With r²SCAN, we obtain for NbWAs2P2 in Cm, #8 (-3% strain applied along the [001] axis) a calculated band gap of 0.00 eV.
With LDA, we obtain for MgZn2Te3 in Imm2, #44 a lowest optical phonon at the zone centre (negative if imaginary) of 48.97 cm⁻¹, a mean electronic relative permittivity of 7.762 and a long-wavelength refractive index (mean over directions) of 2.786.
Calculations on Cu2InScO4 in P-31m, #162 (-1.5% strain applied along the [0001] axis) with CHGNet 0.3.0+D3(BJ) (machine-learned potential) yield an energy relative to the unstrained cell of 2.091 meV/atom and a uniaxial stress, positive in tension of -3.328 GPa.
Calculations on wurtzite CdS with PBEsol yield a lowest optical phonon at the zone centre (negative if imaginary) of 41.79 cm⁻¹.